Simulation summary

AuPt$_{6}$Sb (space group Fm$\bar{3}$m, No. 225) by DFT-HSE06 → heat of formation -0.2 eV atom⁻¹